NaCl-type AlN with Sc substituting 16.7% of the cations, stress-free, one quasi-random Al40Sc8N48 cell | r²SCAN+rVV10 | mean atomic charge of Al from Bader analysis 2.54 e | mean atomic charge of Sc from Bader analysis 1.89 e | mean atomic charge of N from Bader analysis -2.43 e
NaCl-type AlN with Yb substituting 25% of the cations, stress-free, one quasi-random Al36Yb12N48 cell | r²SCAN+rVV10 | mean atomic charge of Al from Bader analysis 2.51 e | mean atomic charge of Yb from Bader analysis 1.93 e | mean atomic charge of N from Bader analysis -2.37 e
Zn-doped Al<sub>0.67</sub>Sc<sub>0.33</sub>N in the planar-constrained layered hexagonal phase (6.25% cation substitution, compensating vacancies at 2.08% of N sites), stress-free, one quasi-random Al29Sc16Zn3N47 cell | r²SCAN+rVV10 | mean atomic charge of Al from Bader analysis 2.51 e | mean atomic charge of Sc from Bader analysis 1.87 e | mean atomic charge of Zn from Bader analysis 1.02 e | mean atomic charge of N from Bader analysis -2.25 e
wurtzite AlN alloyed with Er at 50% of the cation sites, stress-free, one quasi-random Al24Er24N48 cell | r²SCAN+rVV10 | mean atomic charge of Al from Bader analysis 2.48 e | mean atomic charge of Er from Bader analysis 1.89 e | mean atomic charge of N from Bader analysis -2.19 e